First-principles data

Co3 Cu4 Ta3 (P3m1, no. 156)
functional: GGA-PBEsol
calculated electronic band gap: 0.00 eV